Ga4Se7S [P1] by MS0 (remark: doubtful: it includes the strain energy of another functional's geometry) -> energy of formation -0.4 eV per atom
RhSY [F-43m] by SCAN+rVV10 -> energy of formation -1.2 eV per atom
GaIr3Y2 [R-3m] by PBEsol -> energy of formation -0.8 eV per atom
B2Ta [I4_1/amd] by PBEsol -> energy of formation -0.7 eV per atom [observed: B2Ta (P6/mmm): formation enthalpy -51.7 kcal/mol (298 K)]
MgS2Zn [Pmc2_1] by r²SCAN+D3(BJ)-ATM -> energy of formation -1.4 eV per atom
LaScSe3 [Pnma] by mBEEF -> energy of formation -2.1 eV per atom
Al4InPt5 [P4/mmm] by optB86b-vdW (remark: doubtful: it includes the strain energy of another functional's geometry) -> energy of formation -0.8 eV per atom
Au4RhSc [C2/m] by LDA -> energy of formation -0.4 eV per atom
CuLa2LiO2Te2 [P-4m2] by HSE06 (remark: doubtful: it includes the strain energy of another functional's geometry) -> energy of formation -2.3 eV per atom
As2Ga2In2NP [Pm] by PET-OMat-S (machine-learned potential) -> energy of formation -0.2 eV per atom
Bi2PSbY4 [P2/m] by r²SCAN+D3(BJ) -> energy of formation -1.4 eV per atom
BeBi4Ge2Zn [I-4] by PET-OMat-S (machine-learned potential) -> energy of formation 0.2 eV per atom
KLi2NaTe2 [P4mm] by WC -> energy of formation -1.0 eV per atom
Pt2AgGa [P4/mmm] by TM -> energy of formation -0.4 eV per atom
Ca2SnSeS2 [C2] by PET-OMAD-S (machine-learned potential) -> energy of formation -1.6 eV per atom
HfPtS5SeSn [P1] by r2SCAN (remark: doubtful: it includes the strain energy of another functional's geometry) -> energy of formation -0.9 eV per atom
Al2Cu2IrNiW2 [P-4m2] by PBEsol -> energy of formation 0.0 eV per atom
SSc2Se [R3m] by TPSS -> energy of formation -1.9 eV per atom
CaLaZn2 [Fm-3m] by HSE06 -> energy of formation -0.3 eV per atom
Al5Nb [P6_322] by AM05 (remark: doubtful: it includes the strain energy of another functional's geometry) -> energy of formation -0.2 eV per atom
LiNaS4Ta2 [P-3m1] by mBEEF -> energy of formation -1.3 eV per atom
AuMg4 [I4/mmm] by optB88-vdW -> energy of formation -0.3 eV per atom
CaCu2Se2 [P-3m1] by SevenNet-0 (machine-learned potential) -> energy of formation -0.8 eV per atom
K2Li2PtO4 [C2/m] by HSE06 -> energy of formation -1.4 eV per atom
Nb3Ni8V [Immm] by PET-OMat-S (machine-learned potential) -> energy of formation -0.2 eV per atom
Sc2SeTe2 [R-3m] by optPBE-vdW -> energy of formation -1.4 eV per atom
IInO6Sr [P312] by r²SCAN+D3(BJ)-ATM -> energy of formation -1.6 eV per atom
VGaO2 [R-3m] by PBEsol -> energy of formation -1.8 eV per atom
Ti2WZn [Fm-3m] by r²SCAN+SOC -> energy of formation -0.1 eV per atom
CuRh [P4mm] by PET-OMat-S (machine-learned potential) -> energy of formation 0.1 eV per atom
Hf2MoP5Ta2 [P-6m2] by SCAN (remark: doubtful: it includes the strain energy of another functional's geometry) -> energy of formation -1.0 eV per atom
Al2As2In3P3 [R3m] by r²SCAN-L -> energy of formation -0.4 eV per atom